TASK predicts that V_In–H complex near the a-HfO2/a-In2O3 interface (3.0 Å into the amorphous In2O3 from interface 1) (remark: one site in one model; shallow levels aren't counted; includes a wider rearrangement of the stack) has a stable charge state at the VBM of amorphous In2O3 of 4 e and a stable charge state at the CBM of amorphous In2O3 of -2 e.